Calculated properties

vdW-DF3-opt1 predicts that InAl3N3P (P3m1) has a formation energy of -0.77 eV/atom.